Calculated properties

PET-OMAD-S (machine-learned potential) gives C1 Mg1 Sc1 Zr2 (P4/mmm) a bulk modulus B of 107 GPa. PBEsol predicts that Co1 Pt1 Si2 Sr2 (P-4m2) has a bulk modulus B of 36 GPa. PBEsol predicts that Ag3 Mg1 (Pmmm) has a bulk modulus B of 93 GPa. PBEsol gives Cu1 Pd2 V1 (P4/mmm) a bulk modulus B of 200 GPa. SevenNet-l3i5 (machine-learned potential) predicts that Au1 Hf1 Mg2 (F-43m) has a bulk modulus B of 91 GPa. HSE06 gives ZrNbRu (I4mm) a bulk modulus B of 193 GPa. HSE06 gives ScNb2Mg (P4/mmm) a bulk modulus B of 105 GPa. PBEsol gives K2 S1 Te2 Zn2 (C2/m) a bulk modulus B of 23 GPa. PBEsol gives Lu1 Na1 Po1 Te1 (R3m) ((1+1) SL) a bulk modulus B of 31 GPa. PBEsol predicts that Nb1 W3 (Cmcm) has a bulk modulus B of 286 GPa. PBEsol predicts that Ba2 O6 Sc1 Ti1 (Fm-3m) has a bulk modulus B of 151 GPa. MACE-MPA-0 (machine-learned potential) predicts that Pd1 Sb1 Ti6 (Pm-3) has a bulk modulus B of 148 GPa. PET-OMat-S (machine-learned potential) gives B2 N1 P1 (R3m) a bulk modulus B of 215 GPa. PBEsol gives Ge1 Pd4 Si1 (Imma) a bulk modulus B of 181 GPa. PET-MAD-S 1.6 (machine-learned potential) predicts that Ca1 Mg1 Se2 (R-3m) has a bulk modulus B of 58 GPa. PET-OMat-S (machine-learned potential) predicts that Al1 Ge1 Si1 Ti2 (Imm2) has a bulk modulus B of 125 GPa.